Q: What does r2SCAN, with a core hole give for Pt$_4$SiBi$_2$ (P4/nmm, #129) (element: Pt)?
A: The mean Pt 4f7/2 binding energy with a core hole is 72.04 eV and the range of the Pt 4f7/2 binding energies over the sites is 0.74 eV.

Task: estimate the r2SCAN+rVV10 result for Mo3O9·H2O (Cm).
Answer: theoretical band gap 2.70 eV

Q: What does rev-vdW-DF2 give for PbIF (P4/nmm, #129)?
A: The density is 7.32 g/cm³ and the energy above competing phases is -13 meV/atom.

Task: estimate the r2SCAN+rVV10 result for Rb$_2$TlSbI$_6$ (I4/m, #87).
Answer: hole mass in the heaviest direction 0.23 mₑ, holes' distance to the next band at their edge 1.51 eV, electrons' least distance to the next band, among the states near their edge 0.29 eV, holes' least distance to the next band, among the states near their edge 1.39 eV and mean mass of the heavier carrier 0.19 mₑ